rocksalt MgO/ZnO (111) superlattice, stress-free R3̄m phase, 1/1 cation-plane repeat, referred to the pseudocubic cell with a ≤ b ≤ c | DFT (LDA) (remark: not checked against measurements) | lattice parameter a: 4.189 Å | lattice parameter b: 4.189 Å | lattice constant c: 4.189 Å | cell volume per formula unit: 18.38 Å³ | maximum lattice angle deviation from 90°: 0.3 °
Be-Ge co-doped wurtzite GaN with 16.7% Be and 16.7% Ge on the cation sites, zero external stress, random alloy modelled by one Ga₃₂Be₈Ge₈N₄₈ SQS | DFT-HSE06 (remark: not checked against measurements) | lattice parameter a: 3.119 Å | c: 5.068 Å
perovskite superlattice with SrTiO₃ and SrZrO₃ layered parallel to the (110) plane, (m, n) = (3, 1) cation planes, stress σ = 0, SG P21, apc ≤ bpc | DFT (LDA) (remark: not checked against measurements) | lattice parameter a: 3.881 Å | lattice parameter b: 3.937 Å | lattice constant c: 3.914 Å | cell volume per formula unit: 59.81 Å³ | mean metal–anion–metal bridging angle between octahedra: 165.6 ° | maximum lattice angle deviation from 90°: 0.1 °
NbP [I41md], NbAs-type structure | DFT-PBEsol | lattice parameter a: 3.322 Å | lattice constant c: 11.289 Å; vs measured: a = 3.334, c = 11.378 Å (β, NbAs type)
rock salt AlN with As on 2.08% of the anion sites, fully relaxed Al₄₈N₄₇As supercell | DFT-PBEsol (remark: not checked against measurements) | lattice parameter a: 4.078 Å
anatase cell of 16 TiO₂ units with 1 Zn and 2 Sb occupying Ti positions, most favorable arrangement found, C2 symmetry, no external stress, a ≤ b in the ideal anatase frame | DFT (LDA) (remark: not checked against measurements) | lattice parameter a: 3.767 Å | lattice parameter b: 3.767 Å | lattice constant c: 9.594 Å | cell volume per formula unit: 34.04 Å³
layered hexagonal (held flat) Zn0.67Mg0.33O with In on 8.33% of the cation sites and compensating vacancies on 4.17% of the cation sites, stress-free, one quasi-random Zn26Mg16In4O48 cell | r2SCAN+rVV10 (remark: not checked against measurements) | lattice parameter a: 3.474 Å | c: 4.351 Å
rutile TiO₂ with 2 Al_Ti and 1 V_O per 8-f.u. cell, most stable of the arrangements considered, (110) epilayer, 50% of the pseudomorphic strain on RuO₂, symmetry Cm, ideal rutile lattice directions, a no longer than b | DFT (LDA) (remark: not checked against measurements; the film keeps a shear from its dopants' order) | lattice parameter a: 4.467 Å | lattice parameter b: 4.467 Å | lattice constant c: 3.003 Å